Simulation summary

antipolar orthorhombic (Pbca) HfO2 with Sr on 3.12% of the cation sites and compensating vacancies on 1.56% of the O sites, clamped to the polar phase's (001) plane at -2% biaxial strain, in its own lowest orientation, one quasi-random Hf31SrO63 cell by r2SCAN+rVV10 → effective coordination number of Sr 6.3, mean bond length of Sr 2.459 Å, effective coordination number of Hf 6.7, mean bond length of Hf 2.128 Å, effective coordination number of O 3.4, mean bond length of O 2.128 Å
polar orthorhombic (Pca21) HfO2 with Sr on 6.25% of the cation sites and compensating vacancies on 3.12% of the O sites, with the dopants filling adjacent cation planes in turn, normal to the polar phase's b axis, stress-free, Hf30Sr2O62 cell by r2SCAN+rVV10 → effective coordination number of Sr 6.9, mean bond length of Sr 2.476 Å, effective coordination number of Hf 6.5, mean bond length of Hf 2.122 Å, effective coordination number of O 3.3, mean bond length of O 2.124 Å
Sr-substituted polar orthorhombic ZrO2 with Sr on 3.12% of cation sites and 1.56% of the O sites vacant to compensate it, (111) film, biaxial strain ε = 0%, one quasi-random cation arrangement in a Zr31SrO63 cell by r2SCAN+rVV10 → effective coordination number of Sr 6.3, mean bond length of Sr 2.443 Å, effective coordination number of Zr 6.6, mean bond length of Zr 2.143 Å, effective coordination number of O 3.3, mean bond length of O 2.144 Å